First-principles data

[HSE06 on r²SCAN+rVV10 geometries] layered hexagonal (held flat) ZnO with Ge on 2.08% of the cation sites and compensating vacancies on 2.08% of the cation sites, stress-free, one quasi-random Zn46GeO48 cell (remark: not checked against measurements): VBM position with the wurtzite VBM as zero, anion-aligned = 0.00 eV, conduction band minimum relative to that of the wurtzite phase, anion-aligned = 0.03 eV
[HSE06 on r²SCAN+rVV10 geometries] Zn0.67Mg0.33O in the flat-layer P6_3/mmc-type hexagonal structure (planarity imposed), cation sites 8.33% occupied by Sc and 4.17% vacant for charge neutrality, stress-free, one quasi-random Zn26Mg16Sc4O48 cell (remark: not checked against measurements): VBM position with the wurtzite VBM as zero, anion-aligned = -0.07 eV, conduction band minimum relative to that of the wurtzite phase, anion-aligned = 0.08 eV